First-principles data

cubic YB6 (space group Pm-3m), substitutional hafnium impurity at the yttrium site (HfY), 1 out of 8 by r²SCAN+rVV10 -> DOS within ~0.4 eV of EF 0.119 states/eV per atom
HfNbTa6Si8 (space group Amm2) by LDA (VWN) -> DOS within ~0.4 eV of EF 0.440 states/eV per atom